compound, space group, system, functional, remark, formation energy per atom [eV atom⁻¹], experimental value
LiPt6Mg, P4/mmm, -, DFT (PBEsol), -, -0.47, -
Na3Er3NiAs4, P63mc, -, DFT (PBE), -, -0.82, -
BaPbSn2O6, P4/mmm, -, MACE-MPA-0 (machine-learned potential), -, -1.92, -
ZrNbTi2Si4, Pmmm, -, DFT-LDA, doubtful: it includes the strain energy of another functional's geometry, -0.55, -
Pb4Sn2Sb2O13, Imm2, -, SevenNet-l3i5 (machine-learned potential), -, -1.45, -
Nb3Mo3Co7, R3m, -, MACE-MPA-0 (machine-learned potential), -, -0.13, -
TlCuTiN2, P-4m2, -, DFT (PBEsol), -, -0.36, -
6H-carborundum, P63mc, input structure: variant 2 in space group P63mc, DFT (PBEsol), doubtful: it includes the strain energy of another functional's geometry, -0.27, "formation enthalpy -65.2 kJ/mol (6H, 298 K)"
YSc3Ga2N6, P3m1, -, r2SCAN meta-GGA, -, -1.41, -
Na4LiF5, R-3m, -, DFT (PBEsol), -, -2.74, -
WNbS3Se, P3m1, -, DFT (PBE), doubtful: it includes the strain energy of another functional's geometry, -0.87, -
CaSnSe2, R-3m, -, DFT (PBE), -, -1.20, -
hexagonal GST147, P-3m1, -, DFT (PBE), doubtful: it includes the strain energy of another functional's geometry, -0.12, "formation enthalpy -135.32 kJ/mol, or -0.11687 eV/atom (layered tetradymite-like, 298 K, silver-saturated, extrapolated from 455-505 K, EMF of galvanic cells)"
BiSbSeTe2, -, two-dimensional (2D) nanosheet, PET-MAD-S 1.6 (machine-learned potential), -, -0.26, -
Tm4Fe3Sb8, I222, -, DFT (PBE), -, -0.52, -
HfSi5Ge6, P3m1, -, DFT (PBEsol), -, 0.14, -